Simulation summary

Q: What does r²SCAN+rVV10 with HSE06 band edges give for P6_3mc GaN (10-10) covered by P-3m1 ZrTe2 (0001) (remark: this method failed a lab check: a barrier's change between two metals on one substrate)?
A: The n-type SBH is 1.86 eV and the p-type SBH is 1.34 eV.

Q: What does r²SCAN+rVV10 give for I4/mmm Mn2Au (001) deposited on Pmn2_1 Ag3PS4 (110)?
A: The shortest nearest-neighbour distance across the interface is 2.32 angstrom and the interfacial dipole shift is -0.643 eV.

Q: What does r²SCAN+rVV10 give for Pnma CaSc2O4(001) on Fm-3m LaP(100)?
A: The work of separation is 0.944 J/m², the shortest nearest-neighbour distance across the interface is 2.56 angstrom and the interfacial dipole shift is -0.119 eV.

Task: estimate the r²SCAN+rVV10 with HSE06 band edges result for a Pnma GeSe (001)/Pnma MoO3 (100) junction.
Answer: band offset VBM(GeSe) − VBM(MoO3) 3.10 eV and band offset CBM(GeSe) − CBM(MoO3) 1.23 eV

Task: estimate the r²SCAN+rVV10 result for 1L-HfS2/1L-phosphorene.
Answer: interlayer binding energy per unit area 16.4 meV/Å², separation between the two sheets 3.40 angstrom and dipole-induced potential step at the interface 0.0823 eV

Task: estimate the r²SCAN+rVV10 with HSE06 band edges result for ZrSeS on antimonene (remark: unreliable, as it has next to no gap; this method failed a lab check: barrier for holes).
Answer: band offset VBM(antimonene) − VBM(ZrSeS) 1.18 eV

Task: estimate the r²SCAN+rVV10 with HSE06 band edges result for R-3m Bi3Se4(0001) on Fm-3m CaF2(111), fit 2 (remark: this method failed a lab check: a barrier's change between two metals on one substrate).
Answer: n-type SBH 4.45 eV and p-type SBH 5.05 eV

Task: estimate the r²SCAN with HSE06 band edges result for TiSi on Ge(110).
Answer: n-type SBH 0.529 eV and p-type SBH 0.123 eV